DFT results

Task: estimate the DFT-PBEsol result for trigonal Sc2ZnTe5 in P3m1.
Answer: ΔHf -0.74 eV per atom